Sr2Mg4Sn3Ge [P-4m2] | r2SCAN meta-GGA | electrons per atom (filled shells, Sn 5s): 1.7 | band centre from the Fermi level (filled shells, Sn 5s): -7.31 eV | electrons per atom (filled shells, Sn 5p): 4.2 | band centre from the Fermi level (filled shells, Sn 5p): -1.99 eV | electrons per atom (filled shells, Ge 4s): 1.8 | band centre from the Fermi level (filled shells, Ge 4s): -8.09 eV
Ru2MoGe [P4/mmm, #123] | r2SCAN meta-GGA | electrons per atom (filled shells, Ru 4d): 7.4 | band centre from the Fermi level (filled shells, Ru 4d): -2.88 eV | electrons per atom (filled shells, Mo 4d): 5.0 | band centre from the Fermi level (filled shells, Mo 4d): -2.67 eV | electrons per atom (filled shells, Ge 4s): 1.2 | band centre from the Fermi level (filled shells, Ge 4s): -10.23 eV
TiNbSi2Sb2 [P4mm, #99] | r2SCAN meta-GGA | electrons per atom (filled shells, Ti 3d): 3.1 | band centre from the Fermi level (filled shells, Ti 3d): -1.70 eV | electrons per atom (filled shells, Nb 4d): 4.5 | band centre from the Fermi level (filled shells, Nb 4d): -2.53 eV | electrons per atom (filled shells, Si 3p): 2.8 | band centre from the Fermi level (filled shells, Si 3p): -3.74 eV
FrRbSb3 [Fmmm, #69] | r2SCAN+rVV10 | electrons per atom (filled shells, Rb 4p): 6.0 | band centre from the valence band top (filled shells, Rb 4p): -12.15 eV | electrons per atom (filled shells, Sb 5s): 1.7 | band centre from the valence band top (filled shells, Sb 5s): -9.21 eV | electrons per atom (filled shells, Sb 5p): 3.7 | band centre from the valence band top (filled shells, Sb 5p): -2.41 eV